Simulation summary

Within r2SCAN+D3(BJ), As2 O1 Se2 (space group C2/m, #12) (remark: doubtful) is found to have an electron effective mass m* of 0.64 m_0.
Within DFT-r2SCAN, C1 Co6 In2 N1 (space group Fm3̄m, #225) is found to have a ΔE_f of 0.01 eV atom⁻¹.
Ge5 Sn1 (space group P4̄m2, #115) was studied in r2SCAN+rVV10, where its average volume per atom equals 24.5 Å³/atom.
N1 Re3 (space group P6̄m2, #187) was studied in DFT-HSE06, where its electronic density of states near the Fermi level (within about 0.2 eV) equals 0.362 states/eV per atom and its mean Fermi speed equals 7.229 10⁵ m/s.
Within PBEsol+SOC, Ag1 Co2 Ru1 (space group P3m1, #156) (external pressure of 6 GPa) is found to have a magnetic moment of 0.73 μ_B/atom.
Within HSE12, Cu3Au-type HfIr₃ (external pressure of 2 GPa) is found to have a lowest zone-centre optic mode frequency (negative when imaginary) of 146.7 1/cm.
Within optB88-vdW, Ge1 Lu1 S1 (space group P4/nmm, #129) is found to have an average volume per atom of 20.0 Å³/atom.
Within DFT-HSE06, C3 Lu2 N6 (space group R32, #155) (biaxial ε_∥ = +2.25%, (101̄0) plane) is found to have a computed electronic band gap of 4.77 eV.
Al1 Cu1 Pd1 Zr1 (space group F4̄3m, #216) was studied in DFT-r2SCAN, where its density ρ equals 7.568 g/cm³, its nearest-neighbor distance averaged over all atoms equals 2.738 angstrom, its length of lattice vector a equals 6.324 angstrom and its mean distance between the copper site and the 12 closest atoms equals 2.880 angstrom.
Within DFT-PBEsol, C1 N1 (space group Pnnm, #58) (uniaxial [010] strain of -0.5%) is found to have an average volume per atom of 6.1 Å³/atom.
Ca1 Pt1 Ru1 Si2 (space group I4̄m2, #119) was studied in MACE-MPA-0 (machine-learned potential), where its lowest zone-centre optic mode frequency (negative when imaginary) equals 132.4 1/cm.
3R delafossite YCuO₂ (uniaxial [112̄0] strain of -1%) was studied in DFT-PBEsol (remark: without LO-TO splitting), where its highest optical phonon frequency at Γ equals 676 1/cm.